DFT results

formula	case	theory	remark	result
Ti substituting for Ru at the coincidence interface of RuAl(110) with N-terminated TiN(111)	solute coverage 1 atom per 1.64 nm², 13:21 coincidence cell, 11.3° rotation, TiN strained 1.7% and -1.2%	r2SCAN meta-GGA	not checked against measurements; an idealized interface, with no sites tried inside the TiN; the host has moments that may be an artifact	free-surface segregation energy from a substitutional site in bulk RuAl (negative if bound), solute on the RuAl fracture surface -0.91 eV
Co in place of Al at the RuAl(110) / TaN(0001) (WC-type, Ta-terminated) coincidence interface	solute coverage 1 atom per 1.51 nm², 6:10 coincidence cell, 24.7° rotation, TaN strained 1.6% and -0.5%	r2SCAN meta-GGA	not checked against measurements; an idealized interface, with no sites tried inside the TaN; its electronic state is unsure; the host has moments that may be an artifact; the conductor would break within itself first	solute energy on the TaN fracture surface minus that on a substitutional site in bulk RuAl 1.33 eV
Co_Ru at the RuAl(110)/α-quartz SiO₂(0001) coincidence interface with O-terminated SiO₂	solute coverage 1 atom per 1.26 nm², 10:6 coincidence cell, 0° rotation, SiO₂ strained 1.1% and -1%	r2SCAN meta-GGA	not checked against measurements; an idealized interface, with no sites tried inside the SiO2; the partner has distorted; the host has moments that may be an artifact; the interface was relaxed in a higher electronic state; the conductor would break within itself first; the fracture surfaces are metastable; the bare oxygen-rich face may have a lower form	free-surface segregation energy from a substitutional site in bulk RuAl (negative if bound), solute on the RuAl fracture surface -0.42 eV